We ran DFT (PBE) on the (110) facet of 3C-aluminum nitride (d_slab = 6.2 Å) (remark: doubtful: it includes the strain energy of another functional's geometry) and found that its surface energy per unit area is 2.3 J/m².